Simulation summary

Ho$_2$SiI$_2$ [R$\bar{3}$m] by r2SCAN+rVV10 → valence-band hole effective mass within the ab plane 0.57 mₑ, hole effective mass along [001] 8.8 mₑ
Sr$_3$GaSn$_2$ [Pnma] by r2SCAN meta-GGA → number of 5p electrons per tin atom in filled states 3.7, occupied Sn 5p band center relative to the Fermi level -1.55 eV
FeIr2 [C2/m] by r2SCAN meta-GGA (remark: metallic, and in good metals electrons carry most of the heat) → bulk modulus divided by modulus of rigidity 2.10, longitudinal elastic wave velocity (v$_l$) 5.04 km s⁻¹, v$_t$ 2.72 km s⁻¹, average elastic wave velocity v$_m$ 3.03 km s⁻¹, θ$_D$ 379 K, κ$_L$,min 1.0 W/(m K)
Pt14CuIn [Amm2] by r2SCAN meta-GGA → number of 5d electrons per platinum atom in filled states 9.0, occupied Pt 5d band center relative to the Fermi level -3.32 eV, number of 3d electrons per copper atom in filled states 9.8, occupied Cu 3d band center relative to the Fermi level -2.32 eV, number of 5s electrons per indium atom in filled states 1.1, occupied In 5s band center relative to the Fermi level -7.29 eV